DFT results

PbSn4Se5 (#12) by DFT-r2SCAN => shortest distance from Pb to its first shell of neighbours 3.068 Å, longest distance from Pb to its first shell of neighbours 3.072 Å
ordered PbS0.4Se0.2Te0.4 (#107) by DFT-HSE06 (remark: doubtful: the cells may differ in a second way, such as a distortion that only some of them made, so their differences needn't come from the stated change) => shortest distance from Pb to its first shell of neighbours 2.732 Å, longest distance from Pb to its first shell of neighbours 3.756 Å
Pb5Ge4Si7 (Pm) by DFT-r2SCAN => shortest distance from Pb to its first shell of neighbours 2.601 Å, longest distance from Pb to its first shell of neighbours 3.517 Å
PbRuO3 (#11) by HSE06+D3 => shortest distance from Pb to its first shell of neighbours 2.318 Å, longest distance from Pb to its first shell of neighbours 2.400 Å
PbGe2Si5 (Pmm2), +1.2% uniaxial strain along [001] by DFT-r2SCAN (remark: doubtful: the k-mesh, or the interpolation on it, may be too coarse) => shortest distance from Pb to its first shell of neighbours 2.610 Å